When Pt5B2 [#15] (wavelength: 633, thickness: 10) is calculated with PBEsol, the mean absorption cross section per unit volume of a small sphere in water at wavelengths from 400 to 700 nm is 17.3 μm² per μm³, the mean absorption cross section per unit volume of a small sphere in water at wavelengths from 700 to 1350 nm is 5.7 μm² per μm³ and the average interband ε_2 from 800 to 2500 nm is 32.9.
When BiInSr [#62] is calculated with r2SCAN, the mean absorption cross section per unit volume of a small sphere in water at wavelengths from 400 to 700 nm is 11.6 μm² per μm³.
When Cu3PtSr4 [#25] (wavelength: 633, thickness: 10) is calculated with PBEsol, the mean absorption cross section per unit volume of a small sphere in water at wavelengths from 400 to 700 nm is 28.3 μm² per μm³, the mean absorption cross section per unit volume of a small sphere in water at wavelengths from 700 to 1350 nm is 8.0 μm² per μm³ and the average interband ε_2 from 800 to 2500 nm is 21.3.
We ran r2SCAN on Sc4C2As [#63] and found that its mean absorption cross section per unit volume of a small sphere in water at wavelengths from 400 to 700 nm is 11.9 μm² per μm³.
When BaBi2O5 [Cmcm] is calculated with r2SCAN, the mean absorption cross section per unit volume of a small sphere in water at wavelengths from 400 to 700 nm is 14.8 μm² per μm³.
We ran PBEsol on InZnAg3 [#198] (wavelength: 633, thickness: 10) and found that its mean absorption cross section per unit volume of a small sphere in water at wavelengths from 400 to 700 nm is 10.6 μm² per μm³, its mean absorption cross section per unit volume of a small sphere in water at wavelengths from 700 to 1350 nm is 2.8 μm² per μm³ and its average interband ε_2 from 800 to 2500 nm is 73.6.
We ran r2SCAN on Y2In [P63/mmc] (wavelength: 633, thickness: 10) and found that its mean absorption cross section per unit volume of a small sphere in water at wavelengths from 400 to 700 nm is 18.8 μm² per μm³, its mean absorption cross section per unit volume of a small sphere in water at wavelengths from 700 to 1350 nm is 5.44 μm² per μm³ and its average interband ε_2 from 800 to 2500 nm is 23.3.
When Mg2Ir6B [Fm-3m] (wavelength: 633, thickness: 10) is calculated with PBEsol, the mean absorption cross section per unit volume of a small sphere in water at wavelengths from 400 to 700 nm is 16.3 μm² per μm³, the mean absorption cross section per unit volume of a small sphere in water at wavelengths from 700 to 1350 nm is 4.2 μm² per μm³ and the average interband ε_2 from 800 to 2500 nm is 57.8.